DFT results

Ba2SrAlO (P4/mmm) was studied in TPSS, where its calculated energy band gap equals 0.00 eV.
The (0001) surface of Cs3Bi2Cl9 (P321) (9.4 Å film) was studied in N12-SX, where its E_vac − E_CBM equals 2.69 eV.
Chlorine substituting for oxygen (site 1 of 2) in inverse trirutile V2WO6 (1 in every 24 substituted) was studied in GGA-PBEsol, where its mean density of states in a window of roughly ±0.4 eV centred on EF equals 0.503 states/eV per atom, its spin polarization ratio near the Fermi energy equals 46.86 %, its total magnetization of the cell equals 10.38 μ_B and its maximum site-projected spin moment equals 1.289 μ_B.
Within MS1, cadmium substituting for aluminum (12-fold site) in Al5RhY (#123) (2.5% Cd doping) (remark: doubtful: the k-mesh, or the interpolation on it, may be too coarse) is found to have a mean density of states in a window of roughly ±0.4 eV centred on EF of 0.256 states/eV per atom.
Within GGA-PBEsol, Sn2GaZr5 (#15) is found to have a mean density of states in a window of roughly ±0.4 eV centred on EF of 0.946 states/eV per atom.
a Ti4HfN4(001) slab (#87) (thickness t = 4.2 Å) was studied in GGA-PBEsol, where its E_vac − EF equals 2.80 eV.
Within BEEF-vdW, a TaZr2SiC4(11-20) slab (#156) (thickness t = 6.8 Å) (remark: doubtful: the gap is so narrow that the bands may be crossed or inverted) is found to have a calculated minimum direct energy gap of 0.129 eV.
Sn2GaAs (#122) was studied in BEEF-vdW, where its calculated energy band gap equals 0.00 eV.
Sc3SiS2 (#71) was studied in r2SCAN meta-GGA, where its a-axis length equals 3.741 Å, its cell length b equals 5.298 Å and its lattice parameter c equals 11.32 Å.
A neutral Hf vacancy (next to 6 S) in a sheet of Hf2SnS5Se (27-atom cell) was studied in GGA-PBEsol (remark: doubtful), where its E_vac − E_VBM equals 6.11 eV.
Within DFT-LDA, a ZnZr2Si(010) slab (#38) (thickness t = 9.5 Å) is found to have an E_vac − EF of 3.99 eV.
Within HSE12s, the (10-11) surface of Pd8AuSn6 (R-3) (12.4 Å film) is found to have a mean density of states in a window of roughly ±0.2 eV centred on EF of 0.356 states/eV per atom.
A neutral W-on-Ti antisite (site 3 of 4) in Ti4WAl2C3 (R3m) (40-atom cell) was studied in r2SCAN meta-GGA, where its average outward displacement of the defect's nearest neighbors equals -0.008 Å and its maximum host-atom displacement equals 0.035 Å.
Within r2SCAN+SOC, Mg2Ni3In3 (P63/mcm) is found to have a mean density of states in a window of roughly ±0.4 eV centred on EF of 0.365 states/eV per atom.
Within r2SCAN meta-GGA, silicon substituting for gallium (next to 2 As and 2 P) in Al4Ga3PAs6 (#8) (1 in every 6 substituted) is found to have an a-axis length of 13.17 Å, a cell length b of 4.033 Å, a lattice parameter c of 11.82 Å, an average bond length at the dopant site (4 nearest neighbors) of 2.350 Å and a per-atom volume change ΔV/V0 of -0.590 %.
Ir2MgO6 (#136) was studied in GGA-PBEsol, where its single-crystal elastic constant C33 equals 438.6 GPa, its single-crystal elastic constant C44 equals 96.66 GPa and its Hill-averaged Poisson ratio equals 0.323.
Within r2SCAN meta-GGA, a neutral lanthanum-site vacancy (next to 3 Pd and 4 Zn) in ZnPdLa2 (#11) (supercell size: 32 atoms, reference: pure elements) is found to have a ΔEf of 2.24 eV.
SnAuAg7 (#44) was studied in SCAN (remark: doubtful: it includes the strain energy of another functional's geometry), where its mixing enthalpy with respect to I4/mmm Au8Sn and I4/mmm Ag8Sn equals -28.04 meV per atom.
Within GGA-PBEsol, a thin (11-20)-oriented layer of Ag2LaCa2Ge2 (roughly 11 angstroms thick, using the ordered phase's crystallographic axes, outermost silver atoms replaced by gold) is found to have an E_vac − EF of 3.34 eV.
Within MACE-MPA-0 (machine-learned potential), Sn4AuCo (#123) is found to have a bulk modulus K of 78 GPa.
a SnGe3(11-20) slab (#160) (slab thickness 6.3 Å, H-passivated) was studied in r2SCAN meta-GGA, where its E_vac − E_CBM equals 3.45 eV.
Within HSE06 hybrid DFT, a neutral platinum-site vacancy in Ni4PtFe3 (#166) (supercell size: 32 atoms, reference: pure elements) (remark: doubtful: it includes the strain energy of another functional's geometry) is found to have a ΔEf of 3.41 eV.
Within HSE06 hybrid DFT, a SnBa2Te3(11-20) slab (#164) (thickness t = 7.1 Å) is found to have a calculated energy band gap of 1.02 eV.
Phosphorus substituting for tellurium in IST (#164) (1 in every 8 substituted) was studied in r2SCAN meta-GGA, where its a-axis length equals 4.331 Å, its lattice parameter c equals 10.55 Å, its average bond length at the dopant site (6 nearest neighbors) equals 2.866 Å and its per-atom volume change ΔV/V0 equals -2.825 %.
Ni6BSi2 (#157) was studied in HSEsol, where its mean density of states in a window of roughly ±0.4 eV centred on EF equals 0.278 states/eV per atom.
The (001) surface of NbCoSi (P4/nmm) (6.2 Å film) was studied in r2SCAN+rVV10, where its E_vac − EF equals 3.48 eV.
A neutral tellurium-on-indium antisite (site 2 of 2) in Ga2In3Te5 (#12) (supercell size: 30 atoms, reference: pure elements) was studied in DFT-LDA (remark: doubtful: it includes the strain energy of another functional's geometry), where its ΔEf equals 0.79 eV.
V substituting for Mo (next to 2 Mo, 6 Si and 4 Ta) in TiMo2TaSi4 (Pmm2) (1 in 8) was studied in rev-vdW-DF2, where its mean density of states in a window of roughly ±0.4 eV centred on EF equals 0.504 states/eV per atom.
A neutral arsenic-site vacancy (next to 2 Hf, 3 La and 1 Zn) in HfZnLaAs3 (#11) (supercell size: 24 atoms, reference: pure elements) was studied in GGA-PBEsol, where its ΔEf equals 2.31 eV.
a Fe4YGe2(100) slab (#136) (thickness t = 7.1 Å) was studied in HSE06 hybrid DFT (remark: doubtful: it includes the strain energy of another functional's geometry), where its γ_surf equals 1.78 J/m2.
Within HSE06 hybrid DFT, an AgMg3Ca2(10-10) slab (#194) (thickness t = 15.8 Å) (remark: doubtful: it includes the strain energy of another functional's geometry) is found to have a γ_surf of 0.67 J/m2.
an Al5Ni4Ta(110) slab (#123) (thickness t = 8.0 Å) was studied in HSE06 hybrid DFT, where its E_vac − EF equals 4.65 eV.